clean, fully strained Ge0.875Sn0.125(001)-2×1, lattice-matched in plane to Ge (strain −1.9%), reaction SiH2Cl2(g) → SiHCl2* + H* (dissociative adsorption) at the two atoms of one dimer (bare Ge and bare Ge), 2.56 nm² cell
functional: HSE06-D3(BJ)//r2SCAN+rVV10
remark: r2SCAN+rVV10 missed its lab check on barriers; one random arrangement of the alloy
activation barrier (from the adsorbed state): 0.61 eV
transition-state energy (relative to the separated reactants): 0.02 eV
reverse barrier: 1.78 eV
overall barrier (largest rise from any state to a later one): 0.61 eV